First-principles data

1. LaIr2SnSb (space group P4/nmm), (100) surface, 8.8 Å film: HSE06 hybrid DFT electronic density of states near the Fermi level (within about 0.2 eV) 0.419 states/eV per atom
2. Ba6CaMg(100) (space group #139), thickness t = 6.4 Å: DFT (PBEsol) electronic density of states near the Fermi level (within about 0.2 eV) 1.314 states/eV per atom
3. YNiCuZn (space group R3m), (11-20) surface, 6.2 Å film: DFT-LDA electronic density of states near the Fermi level (within about 0.2 eV) 0.508 states/eV per atom
4. Ti3Ir2CuGaAl2 (space group Amm2), (010) surface, 12.4 Å film: HSE06 hybrid DFT electronic density of states near the Fermi level (within about 0.2 eV) 0.461 states/eV per atom